DFT results

amorphous Al2O3 with 7.2 F per nm², reaction Al(NMe2)* + 2 F* → Al vacancy + AlF2(NMe2)(g) at a top Al atom (originally bonded to 2 O and 2 F), 1.11 nm² cell by rev-vdW-DF2//r²SCAN+rVV10 (remark: not checked against measurements; one patch of a glass that a learned potential made; the surface is metastable, as it has a lower form) => energy to desorb the etch product 2.67 eV
bare bixbyite-type Y2O3(111), reaction YCl3(NH3)* + 3 H* (on O) → Y vacancy holding 3 H + YCl3(NH3)(g) at a top Y atom (originally bonded to 5 O), 1.94 nm² cell by HSE06-D3(BJ)//r²SCAN+rVV10 (remark: not checked against measurements; a state may be metastable) => energy to desorb the etch product 5.75 eV
Ru(0001) carrying one adatom, reaction Ru(CO)4* → Ru(CO)4(g) at the added Ru atom (originally bonded to 3 Ru), 1.57 nm² cell by rev-vdW-DF2//r²SCAN+rVV10 (remark: not checked against measurements; a state may be metastable; its electronic state is in doubt) => energy to desorb the etch product 3.53 eV
clean NiO(100), reaction Ni(Me2amd)2* + 2 H* (on O) → Ni vacancy holding 2 H + Ni(Me2amd)2(g) (Me2amd = N,N'-dimethylacetamidinate) at a top Ni atom (originally bonded to 5 O), 1.38 nm² cell by r²SCAN+rVV10 (remark: not checked against measurements; crowded by its periodic images) => energy to desorb the etch product 3.49 eV
LaCl3(10-10), reaction La(acac)3* → La vacancy + La(acac)3(g) at a top La atom (originally bonded to 8 Cl), 1.96 nm² cell by HSE06-D3(BJ)//r²SCAN+rVV10 (remark: not checked against measurements) => energy to desorb the etch product 4.48 eV
amorphous AlF3, reaction Al(C2H5)2* + F* → Al vacancy + AlF(C2H5)2(g) at a top Al atom (originally bonded to 5 F), 1.39 nm² cell by RPBE//r²SCAN+rVV10 (remark: not checked against measurements; a state may be metastable; one site of one small amorphous model) => energy to desorb the etch product 1.15 eV
MgF2 surface with (110) orientation, reaction Mg(py)* + 2 F* → Mg vacancy + MgF2(py)(g) (py = pyridine) at a top Mg atom (originally bonded to 5 F), 1.58 nm² cell by HSE06-D3(BJ)//r²SCAN+rVV10 (remark: not checked against measurements) => energy to desorb the etch product 6.01 eV
LiF surface with (100) orientation, reaction Li(py)* + F* → Li vacancy + LiF(py)(g) (py = pyridine) at a top Li atom (originally bonded to 5 F), 1.18 nm² cell by ωB97M-V//r²SCAN+rVV10 (remark: not checked against measurements) => energy to desorb the etch product 3.61 eV
β-ZrF4(100), reaction Zr(CH3)3* + F* → Zr vacancy + ZrF(CH3)3(g) at a top Zr atom (originally bonded to 6 F), 1.54 nm² cell by r²SCAN+rVV10 (remark: not checked against measurements) => energy to desorb the etch product 2.72 eV
β-ZrF4(-111), reaction Zr(CO)2* + 4 F* → Zr vacancy + ZrF4(CO)2(g) at a top Zr atom (originally bonded to 6 F), 1.80 nm² cell by ωB97M-V//r²SCAN+rVV10 (remark: not checked against measurements; a state may be metastable) => energy to desorb the etch product 2.37 eV
clean wurtzite ZnO(10-10) surface, reaction Zn(HCOO)2* + 2 H* (on O) → Zn vacancy holding 2 H + Zn(HCOO)2(g) at a top Zn atom (originally bonded to 3 O), 1.34 nm² cell by RPBE//r²SCAN+rVV10 (remark: not checked against measurements; a state may be metastable) => energy to desorb the etch product 1.73 eV
Cl-terminated (-111) surface of monoclinic HfO2 with 9.2 Cl atoms per nm², reaction Hf(NH3)* + 4 Cl* → Hf vacancy + HfCl4(NH3)(g) at a top Hf atom (originally bonded to 4 O and 3 Cl), 1.31 nm² cell by RPBE//r²SCAN+rVV10 (remark: not checked against measurements; includes the strain of a crowded layer; may include a rearrangement of the surface) => energy to desorb the etch product 0.13 eV
clean MnO(100), reaction Mn(acac)2* + 2 H* (on O) → Mn vacancy holding 2 H + Mn(acac)2(g) at a top Mn atom (originally bonded to 5 O), 1.35 nm² cell by rev-vdW-DF2//r²SCAN+rVV10 (remark: not checked against measurements; a state may be metastable; a structure isn't fully relaxed) => energy to desorb the etch product 2.21 eV
ZnF2 surface with (110) orientation, reaction Zn(C2H5)* + F* → Zn vacancy + ZnF(C2H5)(g) at a top Zn atom (originally bonded to 5 F), 1.65 nm² cell by rev-vdW-DF2//r²SCAN+rVV10 (remark: not checked against measurements; a state may be metastable) => energy to desorb the etch product 1.74 eV
fluorinated beta-Ga2O3(010), 11.6 F/nm², reaction Ga(tfac)* + 2 F* → Ga vacancy + GaF2(tfac)(g) (tfac = trifluoroacetylacetonate) at a top Ga atom (originally bonded to 3 F and 2 O), 1.37 nm² cell by HSE06-D3(BJ)//r²SCAN+rVV10 (remark: not checked against measurements; a state may be metastable; the surface is metastable, as it has a lower form) => energy to desorb the etch product 4.23 eV
HfO2(-111) (monoclinic, fluorinated surface, 18.3 F/nm²), reaction HfCl2* + 2 F* → Hf vacancy + HfF2Cl2(g) at a top Hf atom (originally bonded to already come out onto the surface, 6.3 Å from its site, and has 6 F), in a rebuilt form of the surface, 1.31 nm² cell by HSE06-D3(BJ)//r²SCAN+rVV10 (remark: not checked against measurements; the surface has many rebuilt forms, and lower ones may exist; the surface is metastable, as it has a lower form) => energy to desorb the etch product 2.61 eV
MgCl2 surface with (10-14) orientation, reaction Mg(NMe3)* + 2 Cl* → Mg vacancy + MgCl2(NMe3)(g) at a top Mg atom (originally bonded to 5 Cl), 1.56 nm² cell by RPBE//r²SCAN+rVV10 (remark: not checked against measurements) => energy to desorb the etch product 1.36 eV
amorphous AlOF, reaction Al(OCH3)3* → Al vacancy + Al(OCH3)3(g) at a top Al atom (originally bonded to 4 F and 2 O), in a rebuilt form of the surface, 1.39 nm² cell by RPBE//r²SCAN+rVV10 (remark: not checked against measurements; one site of one small amorphous model) => energy to desorb the etch product 3.50 eV
NiCl2 surface with (10-14) orientation, reaction Ni(THF)* + 2 Cl* → Ni vacancy + NiCl2(THF)(g) at a top Ni atom (originally bonded to 5 Cl), 1.44 nm² cell by rev-vdW-DF2//r²SCAN+rVV10 (remark: not checked against measurements) => energy to desorb the etch product 2.95 eV
GaF3(01-12) at its fivefold site, reaction Ga(NH3)2* + 3 F* → Ga vacancy + GaF3(NH3)2(g) at a top Ga atom (originally bonded to 5 F), 2.01 nm² cell by r²SCAN+rVV10 (remark: not checked against measurements; a state may be metastable) => energy to desorb the etch product 4.92 eV
CoCl2 surface with (10-14) orientation, reaction Co(Me2amd)* + Cl* → Co vacancy + CoCl(Me2amd)(g) (Me2amd = N,N'-dimethylacetamidinate) at a top Co atom (originally bonded to 5 Cl), 1.49 nm² cell by r²SCAN+rVV10 (remark: not checked against measurements; another spin state is close in energy) => energy to desorb the etch product 2.76 eV
amorphous HfF4, reaction Hf(PMe3)* + 4 F* → Hf vacancy + HfF4(PMe3)(g) at a top Hf atom (originally bonded to 6 F), 1.39 nm² cell by rev-vdW-DF2//r²SCAN+rVV10 (remark: not checked against measurements; one site of one small amorphous model) => energy to desorb the etch product 2.77 eV
ZrO2(-111) (monoclinic, fluorinated surface, 18.0 F/nm²), reaction Zr(C2H5)* + 3 F* → Zr vacancy + ZrF3(C2H5)(g) at a top Zr atom (originally bonded to already come out onto the surface, 6.4 Å from its site, and has 6 F), in a rebuilt form of the surface, 1.33 nm² cell by r²SCAN+rVV10 (remark: not checked against measurements; includes a rearrangement of the surface; the surface has many rebuilt forms, and lower ones may exist; the surface is metastable, as it has a lower form) => energy to desorb the etch product 2.70 eV
InF3 surface with (01-12) orientation, reaction In(hfac)3* → In vacancy + In(hfac)3(g) at a top In atom (originally bonded to 6 F), 1.17 nm² cell by HSE06-D3(BJ)//r²SCAN+rVV10 (remark: not checked against measurements; a state may be metastable; crowded by its periodic images) => energy to desorb the etch product 1.97 eV
FeCl2 surface with (10-14) orientation, reaction Fe(acac)2* → Fe vacancy + Fe(acac)2(g) at a top Fe atom (originally bonded to 5 Cl), 1.50 nm² cell by HSE06-D3(BJ)//r²SCAN+rVV10 (remark: not checked against measurements; includes a rearrangement of the surface; the vacancy's form may be peculiar to r2SCAN+rVV10) => energy to desorb the etch product 2.94 eV
ScF3(100) at its fivefold site, reaction Sc(acac)* + 2 F* → Sc vacancy + ScF2(acac)(g) at a top Sc atom (originally bonded to 5 F), 1.62 nm² cell by rev-vdW-DF2//r²SCAN+rVV10 (remark: not checked against measurements; the vacancy's form may be peculiar to r2SCAN+rVV10) => energy to desorb the etch product 4.96 eV
CuCl2(001), reaction Cu(DME)* + 2 Cl* → Cu vacancy + CuCl2(DME)(g) (DME = 1,2-dimethoxyethane) at a top Cu atom (originally bonded to 4 Cl), 1.67 nm² cell by rev-vdW-DF2//r²SCAN+rVV10 (remark: not checked against measurements; a lower magnetic state may exist; a state may be metastable; its electronic state is in doubt) => energy to desorb the etch product 1.84 eV
LaF3 surface with (0001) orientation, reaction La(CH3COO)3* → La vacancy + La(CH3COO)3(g) at a top La atom (originally bonded to 9 F), 1.33 nm² cell by HSE06-D3(BJ)//r²SCAN+rVV10 (remark: not checked against measurements) => energy to desorb the etch product 6.13 eV
δ-ZnCl2(100), reaction Zn(CH3)* + Cl* → Zn vacancy + ZnCl(CH3)(g) at a top Zn atom (originally bonded to 4 Cl), 1.82 nm² cell by rev-vdW-DF2//r²SCAN+rVV10 (remark: not checked against measurements; a state may be metastable) => energy to desorb the etch product 1.38 eV
bare bixbyite In2O3(111), reaction InCl3(py)* + 3 H* (on O) → In vacancy holding 3 H + InCl3(py)(g) (py = pyridine) at a top In atom (originally bonded to 5 O), 1.78 nm² cell by r²SCAN+rVV10 (remark: not checked against measurements; a state may be metastable; the last uptake includes an O atom's return to its site) => energy to desorb the etch product 2.74 eV
NiF2 surface with (110) orientation, reaction NiCl2* → Ni vacancy + NiCl2(g) at a top Ni atom (originally bonded to 5 F), 1.20 nm² cell by HSE06-D3(BJ)//r²SCAN+rVV10 (remark: not checked against measurements; a state may be metastable) => energy to desorb the etch product 4.02 eV
Ir(111) carrying one adatom, reaction Ir(acac)3* → Ir(acac)3(g) at the added Ir atom (originally bonded to 3 Ir), 1.59 nm² cell by r²SCAN+rVV10 (remark: not checked against measurements; a state may be metastable) => energy to desorb the etch product 3.91 eV